{"compound": "LaPt2ZnSi", "space_group": "No. 129", "system": "(100) facet, 4.2 Å thin film", "method": "r2SCAN+SOC", "vacuum work function [eV]": 3.6}
{"compound": "V15Mn", "space_group": "Cmmm", "system": "Fe substituting for V (site 1 of 7), 1 in 30", "method": "HSE06", "D(E) averaged from about 0.4 eV below to about 0.4 eV above EF [states/eV per atom]": 0.865}
{"compound": "K2CuIrH6", "space_group": "No. 164", "method": "r2SCAN+D3(BJ)", "volume [Å^3/atom]": 13}
{"compound": "ScNiC2", "space_group": "No. 129", "system": "(100) facet, 8.3 Å thin film", "method": "r2SCAN+rVV10", "D(E) averaged from about 0.2 eV below to about 0.2 eV above EF [states/eV per atom]": 0.448}
{"compound": "Pt3Al", "space_group": "No. 221", "method": "r²SCAN", "volume [Å^3/atom]": 15}
{"compound": "Mn2TiSe4", "space_group": "P1", "system": "Sb substituting for Se (next to 3 Mn and 1 Ti), 1 in 20", "method": "HSE06", "remark": "doubtful", "total magnetic moment per cell [Bohr magnetons]": 47, "largest atomic spin magnetic moment [Bohr magnetons]": 4.476}
{"compound": "CuAsO2", "space_group": "No. 5", "method": "PBEsol", "low-frequency dielectric constant": 9}
{"compound": "KNa2Ga3Te6", "space_group": "No. 12", "method": "r²SCAN", "formation energy [eV per atom]": -0.6}
{"compound": "InGa3B2As6", "space_group": "No. 6", "method": "PBEsol", "D(E) averaged from about 0.4 eV below to about 0.4 eV above EF [states/eV per atom]": 0.050}
{"compound": "PtPb3Bi", "space_group": "P42/mnm", "system": "Sn substituting for Bi, 1 in 8", "method": "rev-vdW-DF2", "D(E) averaged from about 0.4 eV below to about 0.4 eV above EF [states/eV per atom]": 0.458}
{"compound": "Mo2GaC", "space_group": "R3m", "system": "(11-20) surface, 7.5 Å film", "method": "HSE12", "D(E) averaged from about 0.2 eV below to about 0.2 eV above EF [states/eV per atom]": 0.397}
{"compound": "FePtNi", "system": "(100)-oriented film, thickness t ≈ 8 Å (ordered-cell indices), Co substitution at the outermost Fe sites", "method": "PBEsol", "vacuum work function [eV]": 5.2}
{"compound": "CaTl3", "space_group": "No. 221", "system": "(311) facet, 4.3 Å thin film", "method": "HSE06", "remark": "doubtful: it includes the strain energy of another functional's geometry", "surface energy γ [J/m2]": 0.5}
{"compound": "ScSbO4", "space_group": "No. 109", "system": "Sn replacing Sb (Sn_{Sb}), sublattice concentration 1/4", "method": "mBEEF", "total magnetic moment per cell [Bohr magnetons]": 0.928, "largest atomic spin magnetic moment [Bohr magnetons]": 0.198}
{"compound": "Pd2S3", "space_group": "No. 59", "system": "neutral H interstitial defect (H_{i}), 30-atom simulation cell, Pd-rich chemical potentials", "method": "PET-OMAD-S+D3(BJ) (machine-learned potential)", "E_form [eV]": 0.2}
{"compound": "Mn4AlSnC2", "space_group": "No. 187", "method": "HISS", "remark": "not the ground state", "magnetic moment [μB per atom]": 1.5}